## Ti3Cl (space group Cmcm), no spin
r2SCAN meta-GGA results
volume: 15.2 Å³/atom